| formula | method | segregation energy from the bulk [eV] |
|---|---|---|
| wide sample 2 of the Si/amorphous Ti0.50Si0.50 junction with Si replaced by Se at site 1 of the film (coordination shell of 2 Ti and 4 Si) | PET-MAD (a learned potential, unrelaxed) | -0.646 |